Computed values

According to PBEsol, a niobium-for-gold substitution in A15 Ta₃Au in Pm3̄n, No. 223 (doped with 12.5% niobium) has a density of states within about 0.4 eV of the Fermi level of 1.010 states/eV per atom.

At the HSE06 level, Sn substituting for Al in Sr3ZrAl2O9 in P-3m1 (1 in 4) shows a density of states within about 0.4 eV of the Fermi level of 0.381 states/eV per atom.

At the BEEF-vdW level, SiGe35C4 in R3m shows a density of states within about 0.4 eV of the Fermi level of 0.082 states/eV per atom.

At the HSE06 level, an iodine-for-selenium substitution in Y₃Sb₂Se in P3̄m1, No. 164 (1/4 substitution) shows a density of states within about 0.4 eV of the Fermi level of 0.306 states/eV per atom.

According to r2SCAN, Zr₂Ru₃NiSi₃ in Amm2, No. 38 has a density of states within about 0.4 eV of the Fermi level of 0.577 states/eV per atom, a shear modulus (Hill average) of 70.89 GPa, a Young's modulus (Hill average) of 190.8 GPa, a Poisson's ratio (Hill average) of 0.345, a longitudinal speed of sound in a polycrystal of 6.190 km/s and a transverse speed of sound in a polycrystal of 3.009 km/s.

According to PBEsol, LaCuPdSb₂ in Cmme, No. 67 has a density of states within about 0.4 eV of the Fermi level of 0.412 states/eV per atom.

According to r2SCAN, a germanium-for-tin substitution (site 1 of 2) in InSn₃Te₄ in P4/mmm, No. 123 (1/12 substitution) has a density of states within about 0.4 eV of the Fermi level of 0.239 states/eV per atom.

At the r2SCAN+D3(BJ)-ATM level, Ba2PdAu6Si in R-3m shows a density of states within about 0.4 eV of the Fermi level of 0.366 states/eV per atom.

At the r2SCAN level, a neutral iron-on-silicon antisite defect in Nb₅Fe₄Si₄ in I4/m, No. 87 (supercell size: 26 atoms) shows a density of states within about 0.4 eV of the Fermi level of 0.636 states/eV per atom, a spin polarisation near the Fermi level of -6.78 %, a net spin moment of the cell of 20.04 μB and a largest spin moment on one atom of 2.517 μB.

According to optB86b-vdW, a neutral Se vacancy (site 1 of 3) in TiPtSe3Te in P3m1 (24-atom cell) (remark: doubtful: the average over energy may be far from the value at the Fermi level itself, and can even change the other way) has a density of states within about 0.4 eV of the Fermi level of 0.560 states/eV per atom.

According to PBEsol, Ti₃PtO in I4/mcm, No. 140 has a density of states within about 0.4 eV of the Fermi level of 0.953 states/eV per atom.

At the HSE06 level, RuAgSn₄ in Fmmm, No. 69 shows a density of states within about 0.4 eV of the Fermi level of 0.289 states/eV per atom.

According to optB88-vdW, Hf₂Ti₂SSe₇ in P3m1, No. 156 has a density of states within about 0.4 eV of the Fermi level of 0.279 states/eV per atom.

At the optB88-vdW level, Co substituting for Ni (site 2 of 2) in Pd5Ni3 in P4/mmm (16.7% Co) shows a density of states within about 0.4 eV of the Fermi level of 1.453 states/eV per atom, a spin polarisation near the Fermi level of -53.75 %, a net spin moment of the cell of 9.127 μB and a largest spin moment on one atom of 2.000 μB.

According to PBEsol, Pd₄Cd₂Ag₃ in Immm, No. 71 has a density of states within about 0.4 eV of the Fermi level of 0.400 states/eV per atom and an energy of mixing from Pd4Ag5 and Pd4Cd5 in the I4/mmm structure of -33.35 meV/atom.

At the LDA level, A15 Mo3Pt in Pm-3n shows a density of states within about 0.4 eV of the Fermi level of 0.978 states/eV per atom.

At the WC level, Nb₂Pd₂Pt in Cmcm, No. 63 shows a density of states within about 0.4 eV of the Fermi level of 0.745 states/eV per atom.

According to BLYP, Ag₆InSb in Pmm2, No. 25 has a density of states within about 0.4 eV of the Fermi level of 0.278 states/eV per atom.

According to PBEsol, Ti₈FeCo₇ in Fd3̄m, No. 227 (distant pair) has a density of states within about 0.4 eV of the Fermi level of 1.020 states/eV per atom, a spin polarisation near the Fermi level of 17.44 %, a net spin moment of the cell of 11.12 μB, a largest spin moment on one atom of 0.894 μB and an interaction energy of the pair (negative for attraction) of 0.022 eV.

At the optPBE-vdW level, a tantalum-for-zirconium substitution (site 1 of 4) in ordered Zr₀.₆₂₅Ti₀.₃₇₅N in Cmm2, No. 35 (1/10 substitution) shows a density of states within about 0.4 eV of the Fermi level of 0.395 states/eV per atom.

According to r2SCAN+D3(BJ)-ATM, a germanium substitutional (site 1 of 2) in Al in P4₁32, No. 213 (1/40 substitution) (remark: doubtful) has a density of states within about 0.4 eV of the Fermi level of 0.360 states/eV per atom.

According to v2-sregTM, Co₁₁Pd₃ in P3m1, No. 156 has a density of states within about 0.4 eV of the Fermi level of 0.835 states/eV per atom, a spin polarisation near the Fermi level of -62.16 % and a largest spin moment on one atom of 1.805 μB.

According to PBEsol, a neutral titanium vacancy in Ba₃Ti₂S₇ in I4/mmm, No. 139 (supercell size: 24 atoms) has a density of states within about 0.4 eV of the Fermi level of 0.626 states/eV per atom.

According to BEEF-vdW, Ti4Ir2Co in R-3m has a density of states within about 0.4 eV of the Fermi level of 0.887 states/eV per atom, a spin polarisation near the Fermi level of 19.29 % and a largest spin moment on one atom of 0.845 μB.